Calculated properties

Calculations on a (110)-oriented surface of monoclinic CoNiSi<sub>4</sub> (space group C2/m) (t<sub>film</sub> = 10.8 Å) with DFT (PBEsol) yield a surface energy σ of 2.07 J m-2.
With DFT (PBEsol), we obtain for a (001)-oriented surface of monoclinic Ni<sub>3</sub>Sn<sub>4</sub> (space group C2/m) (t<sub>film</sub> = 15.0 Å) a surface energy σ of 1.08 J m-2.
Calculations on a (11-20)-oriented surface of trigonal ZrSiC<sub>2</sub> (space group P3m1) (t<sub>film</sub> = 4.9 Å) with DFT (PBEsol) yield a surface energy σ of 1.81 J m-2.
With DFT-LDA, we obtain for the (10-10) surface of wurtzite AlP (space group P63mc) (10.0 Å film) a surface energy σ of 0.95 J m-2.
Calculations on the (11-20) surface of MgZrO3 (space group R3c) (5.3 Å film) with PET-OMat-S (machine-learned potential) yield a surface energy σ of 0.99 J m-2.
Calculations on a (010)-oriented surface of orthorhombic TiMo<sub>2</sub> (space group Fmmm) (t<sub>film</sub> = 4.6 Å) with DFT (PBE) yield a surface energy σ of 2.44 J m-2.
Calculations on the (10-10) surface of NbMo2 (space group P-3m1) (3.9 Å film) with DFT (PBEsol) yield a surface energy σ of 3.15 J m-2.
With DFT (PBE), we obtain for a (001)-oriented surface of monoclinic Na<sub>3</sub>HF<sub>2</sub> (space group C2/m) (t<sub>film</sub> = 12.7 Å) a surface energy σ of 0.36 J m-2.